compound, space group, case, theory, remark, result
hexagonal Ni₂Si, -, -, rev-vdW-DF2, -, DOS near EF (about ±0.2 eV) 0.573 states/eV per atom
NiPd, #166, CuPt-type starting geometry, PBE, -, DOS near EF (about ±0.2 eV) 1.633 states/eV per atom; avg. Fermi velocity vF 2.843 10⁵ m/s; spin polarization near the Fermi level -76.88 %; maximum local spin moment 0.803 μ_B; ΔE relative to R3̄m 6.50 meV per atom
AgLaPb₅, #123, -, PBE+D3(BJ), -, DOS near EF (about ±0.2 eV) 0.457 states/eV per atom
GeHgN₂, #156, -, SCAN, doubtful, DOS near EF (about ±0.2 eV) 0.132 states/eV per atom
MoS₂Se₂V, #187, (0001) in-plane biaxial strain of -0.75%, PBE+rVV10L, -, DOS near EF (about ±0.2 eV) 0.445 states/eV per atom; spin polarization near the Fermi level -38.78 %; maximum local spin moment 0.636 μ_B
CPbSi₃, #12, at 2 GPa, r²SCAN+rVV10, -, DOS near EF (about ±0.2 eV) 0.185 states/eV per atom
ScVMo2, P2/m, +1.5% biaxial strain in the (010) plane, optB88-vdW, -, DOS near EF (about ±0.2 eV) 1.007 states/eV per atom; avg. Fermi velocity vF 3.787 10⁵ m/s
CaZn₂, #74, at 3 GPa, PBEsol+D3, -, DOS near EF (about ±0.2 eV) 0.500 states/eV per atom
Ga₄Li₂PtRh, #166, (0001) in-plane biaxial strain of -1%, r2SCAN, -, DOS near EF (about ±0.2 eV) 0.314 states/eV per atom; E_strain 2.021 meV per atom; direction-averaged in-plane stress σip (positive for tension) -2.450 GPa
CaCuGdO₄, #107, fixed SrGdCuO₄ cell, PBEsol, -, DOS near EF (about ±0.2 eV) 0.297 states/eV per atom; spin polarization near the Fermi level -0.26 %; maximum local spin moment 6.781 μ_B
C₂MoV, #123, -, r2SCAN, -, DOS near EF (about ±0.2 eV) 0.536 states/eV per atom; avg. Fermi velocity vF 5.604 10⁵ m/s
white tin (Sn), -, (110) in-plane biaxial strain of -0.5%, PBEsol, -, DOS near EF (about ±0.2 eV) 0.468 states/eV per atom; avg. Fermi velocity vF 12.92 10⁵ m/s; E_strain 0.428 meV per atom; direction-averaged in-plane stress σip (positive for tension) -0.523 GPa
BiO₃Ti, #221, -, TPSS, -, DOS near EF (about ±0.2 eV) 0.452 states/eV per atom
BNi₂, #140, -, r2SCAN, -, DOS near EF (about ±0.2 eV) 0.581 states/eV per atom
Al₂NTe, #166, -, PBE, -, DOS near EF (about ±0.2 eV) 0.317 states/eV per atom; avg. Fermi velocity vF 7.785 10⁵ m/s
CoCrGe2, P21, -3% uniaxial strain along [001], PBEsol, -, DOS near EF (about ±0.2 eV) 0.782 states/eV per atom; spin polarization near the Fermi level -12.72 %; maximum local spin moment 0.732 μ_B
TaPtSi, F-43m, -, PBEsol, -, DOS near EF (about ±0.2 eV) 1.161 states/eV per atom; avg. Fermi velocity vF 2.677 10⁵ m/s
ordered PtNiGe₀.₅Si₁.₅, #6, -, PW91, -, DOS near EF (about ±0.2 eV) 0.261 states/eV per atom
PtY₂Zn, #123, (001) in-plane biaxial strain of +0.5%, r2SCAN, -, DOS near EF (about ±0.2 eV) 0.535 states/eV per atom; avg. Fermi velocity vF 5.236 10⁵ m/s; E_strain 0.406 meV per atom; direction-averaged in-plane stress σip (positive for tension) 0.771 GPa
BiCu₃InNi₃, #6, (001) in-plane biaxial strain of +1%, LDA, -, DOS near EF (about ±0.2 eV) 0.525 states/eV per atom; E_strain 1.596 meV per atom; direction-averaged in-plane stress σip (positive for tension) 1.948 GPa
CdPPt₂Y, #129, fixed YPt₂InP cell, r2SCAN, -, DOS near EF (about ±0.2 eV) 0.450 states/eV per atom
LiMnOS, #160, at 8 GPa, PBEsol, -, DOS near EF (about ±0.2 eV) 0.278 states/eV per atom; avg. Fermi velocity vF 2.386 10⁵ m/s; spin polarization near the Fermi level -35.36 %; maximum local spin moment 2.011 μ_B
Ag, #166, +3% [11̄00] uniaxial strain, r2SCAN, -, DOS near EF (about ±0.2 eV) 0.268 states/eV per atom; avg. Fermi velocity vF 13.92 10⁵ m/s; tension-positive uniaxial stress 2.220 GPa
GaHgO₂, #99, -, LDA, -, DOS near EF (about ±0.2 eV) 0.372 states/eV per atom; avg. Fermi velocity vF 4.201 10⁵ m/s
Ta2Ge, P-3m1, -, WC, -, DOS near EF (about ±0.2 eV) 0.447 states/eV per atom; avg. Fermi velocity vF 3.853 10⁵ m/s
AlCV₂, #194, fixed Ti₂AlC cell, PBEsol, -, DOS near EF (about ±0.2 eV) 0.670 states/eV per atom
D022 Al₃Nb, -, strained +0.75% in shear between [110] and [001], PBE, -, DOS near EF (about ±0.2 eV) 0.135 states/eV per atom; E_strain 0.288 meV per atom; shear stress 0.770 GPa
CuO₂, #63, -, r²SCAN+D3(BJ), -, DOS near EF (about ±0.2 eV) 0.933 states/eV per atom
Ba₂N, #166, at 0.5 GPa, revPBE, -, DOS near EF (about ±0.2 eV) 0.608 states/eV per atom; avg. Fermi velocity vF 2.814 10⁵ m/s
Au₂CuInSn₄, #10, -, rev-vdW-DF2, -, DOS near EF (about ±0.2 eV) 0.428 states/eV per atom
ordered W₀.₅Mo₀.₅Co₃, #187, (112̄0) in-plane biaxial strain of -0.8%, WC, -, DOS near EF (about ±0.2 eV) 0.907 states/eV per atom; spin polarization near the Fermi level -1.46 %; maximum local spin moment 0.226 μ_B
Mo₂NbSi₄Zr, #47, -, PBE, -, DOS near EF (about ±0.2 eV) 0.567 states/eV per atom